Calculated properties

Q: What does r²SCAN+rVV10 give for Ta2VS6 (C2/m, no. 12)?
A: The bulk modulus is 37 GPa.

Task: estimate the r2SCAN result for Gd3Lu5O12 (P1, no. 1).
Answer: mean Bader charge (Gd) 2.11 e, mean Bader charge (Lu) 2.19 e and mean Bader charge (O) -1.44 e